First-principles data

DFT-HSE06 predicts that the (001) surface of YAgSe2 (P212121) (6.8 Å film) has an electron affinity (EA) of 3.68 eV. DFT-HSE06 gives a (100) slab of intermetallic Ru5Rh (C2/m, no. 12) (4.7 Å film) an electronic density of states near the Fermi level (within about 0.2 eV) of 0.749 states/eV per atom. HSE03 predicts that a (100) slab of B19 MoRh (8.8 Å film) has an electronic density of states near the Fermi level (within about 0.2 eV) of 0.749 states/eV per atom. MS-B86bl gives a neutral ruthenium vacancy defect in intermetallic Ru2RhAl3 (P4/mmm, no. 123) (24-atom cell, from the pure elements) (remark: doubtful: it includes the strain energy of another functional's geometry) a ΔEf of 1.60 eV. HSE12s gives the (010) surface of BaInTaO5 (C2/c) (9.7 Å film) an IP of 6.27 eV. DFT-r2SCAN gives a neutral Al-on-Cu antisite in theta-Al2Cu (I4/mcm) (24-atom cell) an electronic density of states near the Fermi level (within about 0.4 eV) of 0.297 states/eV per atom. MS2 predicts that a (100) slab of ordered AlP0.4As0.2Sb0.4 (Imm2, no. 44) (4.1 Å film) has an electron affinity (EA) of 3.62 eV. DFT (LDA) predicts that silicon on the gallium site in rock salt gallium monotelluride (1 in 27) (remark: doubtful) has an electronic density of states near the Fermi level (within about 0.4 eV) of 0.478 states/eV per atom.